First-principles data

Sb2TeSe2 in R-3m | HSE06 | calculated least direct gap: 0.82 eV
RaSrI3 in Cmc21, No. 36 | HSE06 | calculated band gap: 0.78 eV
CsBa2InPa2O9 in P4/mmm, No. 123 | r2SCAN | volume: 16.6 Å³ per atom
Ta4Fe5Si3 in Amm2, No. 38 | PBE | calculated band gap: 0.00 eV
ZnFe2F8 in C2/m | r2SCAN+U | largest atomic moment: 4.03 μB | magnetisation: 0.00 T | lead of parallel spins over the best other order: -11 meV per magnetic atom
KEu2InSe4 in Cmmm, No. 65 | r2SCAN+rVV10 | density: 5.74 g/cm³ | energy above competing phases: 64 meV/atom | cohesive energy: 4.06 eV/atom | states at Fermi level: 0.60 per eV per atom
NaVN2 in I-42d | r2SCAN | lowest optical vibration at Γ: 129 cm⁻¹ | highest vibration at Γ, without the longitudinal shift: 970 cm⁻¹
CuCoMnO4 in Imma | r2SCAN+U | density: 5.88 g/cm³ | energy above competing phases: 39 meV/atom | states at Fermi level: 0.04 per eV per atom
(POBr3)(P4O9) in R3m, No. 160 | r2SCAN+D4 | volume: 18.5 Å³ per atom
BeCO3 in P3121, start: r²SCAN | G₀W₀@r2SCAN | least direct gap by G0W0 from r2SCAN: 10.13 eV | excess of the least direct gap over the band gap by G0W0 from r2SCAN: 0.12 eV
Rb3BP2 in C2/c, No. 15 | DD-RSH-CAM with spin-orbit coupling | calculated excess of the least direct gap over the band gap by DD-RSH-CAM: 0.20 eV
Mn2CrO6 in P1, No. 1 | r2SCAN+U | volume: 9.8 Å³ per atom
La2ReO5 in I4/m, No. 87 | PBE | volume: 15.3 Å³ per atom
BaCd2V2O8 in P-3, No. 147 | HSE06 | calculated least direct gap: 5.33 eV
rhodium trioxide in R-3c, No. 167 | a test of r2SCAN's magnetic order (no splitting calculated) | mean altermagnetic splitting in HSE06: 0.000 eV
Cs2AcBr5 in Pnma, No. 62 | HSEsol | calculated band gap: 5.63 eV
rubidium telluride in P63/mmc, No. 194 | an optimally tuned hybrid (PBE-based, with a spin-orbit correction) | calculated excess of the least direct gap over the band gap, by the optimally tuned hybrid: 0.00 eV
barium arsenide in P-3m1, No. 164 | PBE | net moment: 0.00 μB per atom
La3Cu3Sb4 in I-43d, No. 220, gap: HSE06, wavelength: 589, thickness: 500 | r2SCAN | calculated Kane energy of the transition across the least direct gap: 0.36 eV
Ba2TiReO6 in Fm-3m, No. 225 | r2SCAN | net moment: 0.00 μB per atom
Sr2HgF6 in P-3m1, No. 164 | r2SCAN | energy of formation: -3.36 eV per atom
KSnP in P63mc, No. 186 | HSE06 | calculated least direct gap: 1.56 eV
ZrNiAl in P-62m | PBE | density: 6.09 g/cm³ | energy above competing phases: -62 meV/atom | cohesive energy: 5.45 eV/atom | states at Fermi level: 0.41 per eV per atom
CsFeNbO4 in I-4, No. 82 | r2SCAN+rVV10 | calculated band gap: 0.65 eV
V3Ni2Al13 in I4/mmm, No. 139 | r2SCAN | volume: 14.7 Å³ per atom
Eu2ScSbO6 in C2/m, No. 12 | r2SCAN | bulk modulus: 161 GPa
AuSeCl in P21/m, No. 11 | HSE06+D3 | net moment: 0.00 μB per atom
Mg2SiO4 in I-42d | r2SCAN | calculated least direct gap: 5.39 eV [observed: Mg2SiO4 (forsterite, Pnma): band gap = 8.7 eV (300 K, normal-incidence specular reflectance)]
ThPtGe in P-62m | r2SCAN | density: 12.79 g/cm³ | energy above competing phases: 202 meV/atom | cohesive energy: 6.17 eV/atom | states at Fermi level: 0.41 per eV per atom
La2GaGe2 in P4/mbm, No. 127 | r2SCAN | net moment: 0.00 μB per atom
Pb2CrVO6 in P21/m, No. 11 | r2SCAN+U | calculated least direct gap: 2.22 eV
La2O(CN2)2 in C2/c, No. 15 | HSE06 | calculated least direct gap: 4.12 eV